Calculated properties

B3PW91 run on ZnBH₅ (space group C2/c) finished: theoretical minimum direct band gap = 4.153 eV
r2SCAN run on AgAuF₆ (space group P312) finished: electron effective mass = 1.22 m0
PET-OMat-S (machine-learned potential) run on Mg2Sc2Li (space group I4/mmm), on the lattice of Mg2Sc2Cu finished: bulk modulus B_0 = 48 GPa
HSE06 run on Mo₂Au₂O₇ (space group P1̄) finished: average volume per atom = 16.5 Å^3/atom